DFT results

crystal; case; method; remark; result
tetragonal Hf0.5Zr0.5O2:Ti (P42/nmc, Ti at 6.25% of cations); in-plane lattice fixed to the polar phase's (111) plane at +3% biaxial strain, most stable orientation of this phase, one Hf15Zr15Ti2O64 special quasirandom structure; DFT (r2SCAN); "the same calculation in r2SCAN+rVV10 missed its lab check; the tetragonal cell is distorted, and is tetragonal only on average"; "mean static dielectric constant at fixed strain 45.2; out-of-plane static dielectric constant (constant strain, fourfold axis ~55° from the surface normal) 29.2; ε_min^S (static, smallest principal value) 17.7; intermediate principal value of the clamped static dielectric tensor 30.6; ε_max^S (static, largest principal value) 87.3"
HfO2:Ba (6.25 cat%) in the monoclinic P21/c phase with compensating V_O on 3.12% of sites; in-plane lattice fixed to the polar phase's (001) plane at 0% biaxial strain, most stable orientation of this phase, one Hf30Ba2O62 special quasirandom structure; DFT (r2SCAN); not checked against measurements; "mean static dielectric constant at fixed strain 19.0; clamped out-of-plane static dielectric constant with the long axis normal to the film and the 2-fold axis in-plane 16.2; direction-averaged optical permittivity 4.51; ε_min^S (static, smallest principal value) 15.8; intermediate principal value of the clamped static dielectric tensor 20.5; ε_max^S (static, largest principal value) 20.7"
polar orthorhombic (Pca21) ZrO2 with Gd on 3.12% of the cation sites and Nb on 3.12% of the cation sites; stress-free, one quasi-random Zr30GdNbO64 cell; r2SCAN+rVV10; -; "mean static dielectric constant at fixed strain 25.7; static dielectric tensor component ε_11 at fixed strain, with 1 along the long axis a 21.9; static dielectric constant along b at fixed strain 27.6; low-frequency dielectric constant along [001], the polar axis, at constant strain 27.5"
polar o-Hf0.5Zr0.5O2 with 3.12% of the cations replaced by Mg and 1.56% of the O sites left vacant as compensation; film orientation (111), -1% biaxial strain, Zr16Hf15MgO63 simulation cell, one quasi-random structure; r2SCAN+rVV10; not checked against measurements; "mean static dielectric constant at fixed strain 22.3; static dielectric constant perpendicular to the film plane at constant strain 23.2; direction-averaged optical permittivity 4.83; static dielectric tensor component ε_11 at fixed strain, with 1 along the long axis a 19.3; static dielectric constant along b at fixed strain 23.5; low-frequency dielectric constant along [001], the polar axis, at constant strain 24.1"
perovskite (SrTiO3)_4 containing 1 Ti-site Zn and 2 Sr-site La; lowest-energy configuration found, zero stress, space group P1, pseudocubic axes a ≤ b ≤ c, single-domain response at 0 K and constant strain; r2SCAN+rVV10 with PBEsol's Born charges and ε∞; "this method missed its lab check; the cell is polar, so this may be a frozen ferroelectric's response; omits the quantum motion that keeps real SrTiO3 non-polar"; "average total (electronic + ionic) dielectric constant 90.3; total (electronic + ionic) dielectric constant along a 154; static dielectric constant along b 61.2; static permittivity parallel to the c axis 56.1"
HfO2 (polar orthorhombic, No. 29) doped with Al and Ta on 12.5% and 12.5% of the cation sites respectively; unstressed, disorder represented by a single Hf24Al4Ta4O64 quasirandom cell; r2SCAN+rVV10; -; "mean static dielectric constant at fixed strain 23.7; static dielectric tensor component ε_11 at fixed strain, with 1 along the long axis a 18.3; static dielectric constant along b at fixed strain 26.3; low-frequency dielectric constant along [001], the polar axis, at constant strain 26.6"
Hf0.5Zr0.5O2 with the monoclinic P21/c structure, N incorporated on 9.38% of anion sites, O-site vacancies (4.69%) providing charge compensation; unstressed, disorder represented by a single Hf16Zr16O55N6 quasirandom cell; r2SCAN+rVV10; -; "mean static dielectric constant at fixed strain 18.7; ε_min^S (static, smallest principal value) 16.1; intermediate principal value of the clamped static dielectric tensor 19.5; ε_max^S (static, largest principal value) 20.5"
Ce-doped monoclinic Hf0.25Zr0.75O2 (P21/c) with 6.25% of cation sites substituted; unstressed, disorder represented by a single Zr23Hf7Ce2O64 quasirandom cell; hybrid DFT (HSE06); -; "mean static dielectric constant at fixed strain 19.5; ε_min^S (static, smallest principal value) 16.6; intermediate principal value of the clamped static dielectric tensor 20.1; ε_max^S (static, largest principal value) 21.8"